Computed values

SrCaIr2Fe2Ge4 in C222 / DFT-r2SCAN / net magnetization: 0.54 μ_B/atom
Cs2SrMnI5Br in I4mm / r2SCAN+rVV10 / net magnetization: 0.50 μ_B/atom
γ′-Co4N / r2SCAN+SOC / net magnetization: 1.34 μ_B/atom
Cr2Ni3Pt3 in Fmmm / DFT-r2SCAN / net magnetization: 0.97 μ_B/atom
VPbO2 in R-3m / DFT (LDA) / net magnetization: 0.42 μ_B/atom
Cu3Au-type MnNi3, under biaxial strain of +1.6% in the (001) plane, other dimensions fixed / rSCAN / net magnetization: 1.39 μ_B/atom; vs measured: unstrained MnNi3 (Cu3Au type, Pm-3m): saturation moment per atom = 1.1 μB (0 K, ordered state)
CuAu-I-type PtMn, +0.8% strain applied along the [001] axis / LDA (VWN) / net magnetization: 0.00 μ_B/atom
MnCoPtNi in Pmmm, No. 47 / DFT (LDA) / net magnetization: 1.34 μ_B/atom